DFT results

crystal, space group, theory, net magnetization [μB/atom]
VAlB3, P-3m1, r2SCAN, 0.00
Al2SiO5, "C2/m, no. 12", r2SCAN, 0.00